Simulation summary

[r²SCAN] RuRhCuGe (F-43m): interband imaginary permittivity ε″ at 0.5 eV = 57, interband imaginary permittivity ε″ at 0.75 eV = 45, interband imaginary permittivity ε″ at 1 eV = 22, interband imaginary permittivity ε″ at 1.25 eV = 20, interband imaginary permittivity ε″ at 1.5 eV = 12, interband imaginary permittivity ε″ at 2 eV = 16
[r²SCAN] SrTiPt2Al (I-4m2): interband imaginary permittivity ε″ at 3 eV = 11, interband imaginary permittivity ε″ at 5 eV = 7.8
[r2SCAN+rVV10] Ba3AuBi3 (Imm2): interband imaginary permittivity ε″ at 3 eV = 10, interband imaginary permittivity ε″ at 5 eV = 6.2
[r²SCAN] Ni6InBi (P4/mmm): interband imaginary permittivity ε″ at 0.5 eV = 50, interband imaginary permittivity ε″ at 0.75 eV = 80, interband imaginary permittivity ε″ at 1 eV = 79, interband imaginary permittivity ε″ at 1.25 eV = 66, interband imaginary permittivity ε″ at 1.5 eV = 42, interband imaginary permittivity ε″ at 2 eV = 18
[r²SCAN] Ca2Sc2CBi2 (I4/mmm): interband imaginary permittivity ε″ at 0.5 eV = 15, interband imaginary permittivity ε″ at 0.75 eV = 11, interband imaginary permittivity ε″ at 1 eV = 9.4, interband imaginary permittivity ε″ at 1.25 eV = 8.4, interband imaginary permittivity ε″ at 1.5 eV = 8.0, interband imaginary permittivity ε″ at 2 eV = 8.9
[r²SCAN] LaPt4In6 (I-42m): interband imaginary permittivity ε″ at 0.5 eV = 7.4, interband imaginary permittivity ε″ at 0.75 eV = 9.9, interband imaginary permittivity ε″ at 1 eV = 13, interband imaginary permittivity ε″ at 1.25 eV = 19, interband imaginary permittivity ε″ at 1.5 eV = 26, interband imaginary permittivity ε″ at 2 eV = 27
[r²SCAN] Ba2Ag4GaSn3 (P-4m2): interband imaginary permittivity ε″ at 3 eV = 9.2, interband imaginary permittivity ε″ at 5 eV = 5.6
[r²SCAN] Y2AuAl6Ge4 (R-3m): interband imaginary permittivity ε″ at 0.5 eV = 17, interband imaginary permittivity ε″ at 0.75 eV = 15, interband imaginary permittivity ε″ at 1 eV = 15, interband imaginary permittivity ε″ at 1.25 eV = 12, interband imaginary permittivity ε″ at 1.5 eV = 14, interband imaginary permittivity ε″ at 2 eV = 21